amorphous SiO2 with 4.1×10¹⁴ OH/cm², reaction O-H* + HfCp2Me2 → O-Hf(C5H5)2Me* + CH4 (HfCp2Me2 = bis(cyclopentadienyl)dimethylhafnium) at a full inhibitor layer of acetic acid (bound by AcOH + OH* → C2H3O2* + H2O; 3.4 per nm²), less one molecule per cell,, 1.45 nm² cell / r2SCAN+rVV10 (remark: one patch of a glass that a learned potential made; the slab has a lower form) / reacting H-C distance at the transition state 1.35 Å / reacting Hf-O distance at the transition state 2.96 Å / reacting O-H distance at the transition state 1.27 Å / reacting Hf-C distance at the transition state 2.39 Å